Calculated properties

r²SCAN+SOC + Boltzmann transport predicts that monoclinic Ni<sub>3</sub>Sn<sub>4</sub> (C2/m) (remark: the same calculation in r2SCAN missed its lab check) has a phonon-limited resistivity at 673 K, xx component, along a of 50.1 μΩ-cm, a ρ<sub>yy</sub> at 673 K (phonon-limited, along b) of 22.3 μΩ-cm, an electron–phonon-limited resistivity ρ<sub>zz</sub>(673 K) of 41.1 μΩ-cm, a ρ<sub>xz</sub> at 673 K (phonon-limited) of 14.7 μΩ-cm and an orientationally averaged phonon-limited resistivity at 673 K of 31.8 μΩ-cm.